{"compound": "transition state of the gas-phase ligand metathesis of WO(C2H5)F3 with Zn(C2H5)2 yielding WO(C2H5)2F2 and Zn(C2H5)F", "system": "singlet-state reaction", "method": "ωB97X-D3(BJ)", "bond-breaking W···F distance [Å]": 1.93, "Mayer bond index of the breaking W···F bond": 0.78, "bond-breaking Zn···C distance [Å]": 1.99, "Mayer bond index of the breaking Zn···C bond": 0.87, "bond-forming W···C distance [Å]": 3.03, "MBO of the forming W–C bond": 0.13}
{"compound": "gas-phase silyl-transfer TS leading from the reactants WOF4 and SiHCl3 to the products WO(SiCl3)F3 and HF", "system": "singlet-state reaction", "method": "ωB97X-V", "bond-breaking W···F distance [Å]": 2.14, "Mayer bond index of the breaking W···F bond": 0.43, "bond-breaking H···Si distance [Å]": 1.83, "Mayer bond index of the breaking H···Si bond": 0.38, "bond-forming W···Si distance [Å]": 2.90, "MBO of the forming W–Si bond": 0.46}